DFT results

| Compound | System | Method | Remark | Result |
|---|---|---|---|---|
| gas-phase reaction Al(CH2CHCH2)Cl2 → Al(CH2CHCH)Cl + HCl | - | optB88-vdW//PBE0-D3(BJ) | the same calculation in ωB97M-V missed its lab check on main-group barriers; the saddle lies below the separated products | activation enthalpy at 298 K (one step) 211.0 kJ/mol |
| gas-phase oxidative addition RhCp + CH3CH2I → Rh(C2H5)CpI | - | PBE0-D3(BJ)//ωB97X-D3(BJ) | the same calculation in ωB97M-V missed its lab check on activation energies; backside and radical paths weren't searched | activation enthalpy at 298 K (from separated reactants, triplet path) -62.4 kJ/mol |
| gas-phase reaction MgCp2 + HF → MgCpF + CpH | - | PBE0-D3(BJ) | not checked against measurements; the saddle lies below the separated products; the reactants first form a complex; the barrier from the reactants' complex may be much higher | activation enthalpy at 298 K (one step, from separated reactants) -30.8 kJ/mol; activation entropy at 298 K and 1 bar (one step, from separated reactants) -129 J/(mol K) |
| gas-phase reaction Ru(chd)(CO)2 + SiH3OH → RuH(OSiH3)(chd)(CO)2 | second reactant: a molecular model of a lone silanol, in its smallest model; surface modeled: silica; chd: 1,3-cyclohexadiene | PBE0-D3(BJ)//ωB97X-D3(BJ) | not checked against measurements | activation enthalpy at 298 K (from separated reactants, singlet path) 79.1 kJ/mol |